Simulation summary

We ran rev-vdW-DF2 on Rh(acac)(CO)2 adsorbed on Rh(111) precovered with 1.3 acac per nm² (1.57 nm² cell, acac: acetylacetonate) and found that its shortest bond from adsorbate Rh to surface Rh is 2.50 Å, its shortest bond from adsorbate C to surface Rh is 1.93 Å, its shortest bond from adsorbate O to surface Rh is 2.27 Å, its longest C-C bond length within the adsorbate is 1.51 Å, its longest Rh-O bond length within the adsorbate is 2.19 Å and its longest C-O bond length within the adsorbate is 1.33 Å.